an O vacancy near the interface of HfO2/SiO2 on Si(001) (model 2), 0.6 Å into the amorphous SiO2 from interface 3, the second interface of SiO2 with HfO2, at a site bonded to 1 Hf + 1 Si by hybrid DFT (HSE06) (remark: one site in one model; shallow levels aren't counted) => stable charge across the gap of Si 0.00 e